Calculated properties

AlMe2Cl adsorbed on α-cristobalite SiO2(101) with 4.9 F per nm², coverage 0.61 per nm², intact; rev-vdW-DF2//r2SCAN+rVV10 (remark: not checked against measurements; counts from the monomer, though the vapour can be largely dimers); adsorption energy E_ads (negative = exothermic): -0.49 eV
tricarbonyl(1,3-cyclohexadiene)ruthenium adsorbed on amorphous Al2O3 with 7.2 OH per nm², 0.90 intact molecules per nm²; rev-vdW-DF2//r2SCAN+rVV10 (remark: not checked against measurements; one small patch, and a learned potential made the glass; the surface is metastable, as it has a lower form); adsorption energy E_ads (negative = exothermic): -0.79 eV
CF4 adsorbed on Si(110), with one H on each top Si atom, coverage 0.80 per nm², intact; RPBE-D3//r2SCAN+rVV10 (remark: not checked against measurements); adsorption energy E_ads (negative = exothermic): -0.09 eV
HfI4 on the hydroxylated (-111) facet of monoclinic-phase HfO2 bearing both terminal (2.3 nm⁻²) and bridging (2.3 nm⁻²) OH, 0.76 intact molecules per nm²; RPBE-D3//r2SCAN+rVV10 (remark: not checked against measurements; at best metastable, as a reacted form is lower in r2SCAN+rVV10; a bond of the surface opens); adsorption energy E_ads (negative = exothermic): -2.38 eV
H2O on EtCp-precovered Ru(0001) (1.9 EtCp/nm²), lateral cell area: 1.59 nm²; r2SCAN+rVV10//rev-vdW-DF2 (remark: the same calculation in rev-vdW-DF2 missed its lab check on clean surfaces); E_ads (negative if bound): -0.60 eV